Computed values

Ta5 Ti1 (P2$_{1}$/m), (010) surface plane, t$_{film}$ = 9.2 Å | DFT-r2SCAN | mean distance to the nearest neighbour 2.746 Å | distance between the film's outermost nuclei 6.799 Å | shortest distance between two atoms 2.733 Å
Cu1 In4 Mn3 (I4/mmm) | PBEsol+SOC (remark: not the ground state; doubtful) | energy of mixing from MnIn and CuIn in the P4/mmm structure -8.137 meV/atom
F6 Mg1 Zn2 (P-31m), (10-10) surface plane, t$_{film}$ = 8.8 Å | HSEsol | calculated band gap 6.56 eV
Mo8 Nb1 (I4/mmm), (110) surface plane, t$_{film}$ = 13.3 Å | DFT (LDA) | work function 4.43 eV